DFT results

amorphous In-Ga-Zn oxide (In:Ga:Zn = 1:2:1), Ga atom (bonded to 4 O; 2.83 Å from the defect) at an O vacancy (charge 0; the missing O was bonded to 2 Ga and 1 Zn; nearest metals Zn at 1.6 Å, Ga at 1.7 Å, Ga at 2.3 Å, Ga at 2.8 Å and Zn at 3.7 Å) by r2SCAN meta-GGA (remark: such values missed their lab check; a learned potential made the glass; the sign means little, as η is near 1) -> ⁷¹Ga QCC (C_Q) 21.1 MHz, electric-field-gradient (EFG) asymmetry η 0.91
Ga-Zn-O in the amorphous phase (Ga:Zn at. ratio 1:2), Ga atom (bonded to 4 O; 3.47 Å from the defect) at an O vacancy holding one H (charge +1; as H on metal; the missing O was bonded to 1 Ga and 2 Zn; nearest metals Ga at 1.7 Å, Zn at 2.0 Å, Zn at 2.1 Å, Ga at 3.0 Å and Zn at 3.4 Å) by r2SCAN meta-GGA (remark: such values missed their lab check; a learned potential made the glass) -> ⁷¹Ga QCC (C_Q) 8.4 MHz, electric-field-gradient (EFG) asymmetry η 0.88
amorphous In-Ga-Zn-O (In:Ga:Zn = 1:4:1), Ga atom (bonded to 4 O at 1.82 to 1.88 Å) (the higher in coupling of 2 such), defect-free, quenched sample 7 by HSE06 on r²SCAN geometries (remark: such values missed their lab check; a learned potential made the glass) -> ⁷¹Ga QCC (C_Q) 18.2 MHz
amorphous Ga2O3, Ga atom (bonded to 5 O; to 4 O without the defect; 3.43 Å from the defect) at an O vacancy (charge +2; the missing O was bonded to 3 Ga; nearest metals Ga at 1.9 Å, Ga at 1.9 Å, Ga at 2.0 Å, Ga at 3.1 Å and Ga at 3.2 Å) by HSE06 on r²SCAN geometries (remark: such values missed their lab check; a learned potential made the glass) -> ⁷¹Ga QCC (C_Q) 15.1 MHz
amorphous In-Ga-Zn oxide (In:Ga:Zn = 1:3:6), Ga atom (bonded to 4 O; 3.51 Å from the defect) at an O vacancy holding one H (charge +1; as H on metal; the missing O was bonded to 1 In, 1 Ga and 2 Zn; nearest metals Zn at 1.9 Å, Zn at 2.0 Å, Ga at 2.4 Å, In at 2.4 Å and Zn at 2.9 Å) by HSE06 on r²SCAN geometries (remark: such values missed their lab check; a learned potential made the glass; the sign means little, as η is near 1) -> ⁷¹Ga QCC (C_Q) -11.2 MHz
In-Ga-O in the amorphous phase (In:Ga at. ratio 3:1), Ga atom (bonded to 5 O; to 6 O without the defect; 2.10 Å from the defect) at an O vacancy (charge 0; the missing O was bonded to 3 In and 1 Ga; nearest metals In at 1.8 Å, In at 2.0 Å, Ga at 2.1 Å, In at 2.7 Å and Ga at 3.7 Å) by r2SCAN meta-GGA (remark: such values missed their lab check; a learned potential made the glass; it may ionize in a larger cell) -> ⁷¹Ga QCC (C_Q) 13.4 MHz, electric-field-gradient (EFG) asymmetry η 0.84
amorphous In-Ga-Zn oxide (In:Ga:Zn = 4:1:1), Ga atom (neighbours O at 1.80, 1.83, 1.84 and 1.96 Å; nearest metal In at 3.06 Å; 2.61 Å from the defect) at an O vacancy (charge +2; the missing O was bonded to 2 In and 1 Ga; nearest metals In at 2.5 Å, Ga at 2.6 Å, In at 2.6 Å, In at 3.2 Å and In at 3.5 Å) by LAK on r²SCAN geometries (remark: such values missed their lab check; a learned potential made the glass) -> ⁷¹Ga QCC (C_Q) 24.2 MHz, electric-field-gradient (EFG) asymmetry η 0.55
amorphous In-Ga-Zn oxide (In:Ga:Zn = 2:3:1), Ga atom (bonded to 5 O; 2.64 Å from the defect) at interstitial H (charge -1; as a hydroxyl; nearest metals In at 2.3 Å, Ga at 2.5 Å, Ga at 2.6 Å, Ga at 2.7 Å and Zn at 3.0 Å) by HSE06 on r²SCAN geometries (remark: such values missed their lab check; a learned potential made the glass; metals trap two of the electrons, and in HSE06 such forms are almost never as stable as charge +1; includes a lasting rearrangement of the glass) -> ⁷¹Ga QCC (C_Q) -16.8 MHz
In-Ga-O in the amorphous phase (In:Ga at. ratio 1:1), Ga atom (bonded to 4 O; 3.32 Å from the defect) at an O vacancy holding two H (charge 0; as two H on metals; the missing O was bonded to 3 In and 1 Ga; nearest metals In at 1.9 Å, In at 2.1 Å, Ga at 2.4 Å, In at 2.5 Å and In at 3.9 Å) by r2SCAN meta-GGA (remark: such values missed their lab check; a learned potential made the glass) -> ⁷¹Ga QCC (C_Q) -26.0 MHz, electric-field-gradient (EFG) asymmetry η 0.49
Ga-Zn-O in the amorphous phase (Ga:Zn at. ratio 5:1), Ga atom (bonded to 4 O; 3.81 Å from the defect) at interstitial H (charge -1; as H on metal; nearest metals Ga at 1.5 Å, Zn at 2.1 Å, Ga at 2.5 Å, Ga at 2.8 Å and Ga at 2.9 Å) by LAK on r²SCAN geometries (remark: such values missed their lab check; a learned potential made the glass; usually not the lowest form at this charge; the sign means little, as η is near 1) -> ⁷¹Ga QCC (C_Q) 20.3 MHz
In-Ga-O in the amorphous phase (In:Ga at. ratio 2:1), Ga atom (bonded to 4 O; 2.93 Å from the defect) at an O vacancy holding two H (charge 0; as two H on metals; the missing O was bonded to 4 In; nearest metals In at 2.2 Å, In at 2.2 Å, In at 2.3 Å, In at 2.4 Å and Ga at 3.7 Å) by r2SCAN meta-GGA (remark: such values missed their lab check; a learned potential made the glass) -> ⁷¹Ga QCC (C_Q) 21.2 MHz, electric-field-gradient (EFG) asymmetry η 0.19
amorphous In-Ga oxide (In:Ga = 1:5), Ga atom (bonded to 5 O; 3.53 Å from the defect) at interstitial H (charge -1; as H on metal; nearest metals Ga at 1.9 Å, In at 1.9 Å, Ga at 3.0 Å, Ga at 3.2 Å and Ga at 3.5 Å) by r2SCAN meta-GGA (remark: such values missed their lab check; a learned potential made the glass; usually not the lowest form at this charge; the sign means little, as η is near 1) -> ⁷¹Ga QCC (C_Q) 13.6 MHz, electric-field-gradient (EFG) asymmetry η 0.99